Calculated properties

* rhombohedral Al4C3 [R-3m], (11-20) surface, 5.0 Å film: r2SCAN+D3(BJ) VBM depth below vacuum 4.8 eV
* monoclinic HfO2 [P2_1/c, No. 14], (010) face, slab thickness = 10.3 Å: DFT-PBEsol VBM depth below vacuum 3.7 eV
* PbSnBr4 [C2/m], sheet, 2 layers: rev-vdW-DF2 VBM depth below vacuum 6.7 eV
* B2 CsCl, (110) face, slab thickness = 14.4 Å: revPBE VBM depth below vacuum 5.3 eV; vs expt.: CsCl (Pm-3m): ionisation energy = 7.71 eV (photoelectric threshold)
* MgZnO2, (001) film, about 11 Å thick: DFT-PBEsol VBM depth below vacuum 4.5 eV
* B2O3 [R-3c, No. 167], isolated sheet, 3 ML: HSE06@PBE VBM depth below vacuum 8.7 eV
* In2Ga2AlP5 [Imm2, No. 44], (010) face, slab thickness = 6.0 Å: optB88-vdW VBM depth below vacuum 5.3 eV
* Rb2LiRhCl6 [P-3m1, No. 164], (10-10) face, slab thickness = 6.0 Å: DFT-PBEsol VBM depth below vacuum 5.2 eV